Crystal & Space group & System & Theory & Volume per atom [Å^3/atom] \\
\hline
MoZrC$_2$ & No. 166 & -1.2% uniaxial strain along [0001] & optB88-vdW & 11.5 \\
LaNaS$_2$ & No. 166 & - & SevenNet-0+D3(BJ) (machine-learned potential) & 24.5 \\